Computed values

At the r2SCAN ΔSCF on r2SCAN+rVV10 geometries level, an F atom (in BF2; bonded to B, and to Hf of the surface) of reacted BF3 (split into BF2 (on Hf and O) and F (on Hf)) on bare, unpassivated (001) surface of the monoclinic polymorph of HfO2 (adsorbed at a surface density of 0.95 × 10¹⁴ per cm²) (remark: its lab check passed, but had no case like this; the surface is metastable, as it has a lower form; other products may be lower) shows a F 1s binding energy (referenced to the vacuum level of the adsorbate-free surface, calibrated to one measured line) of 692.04 eV.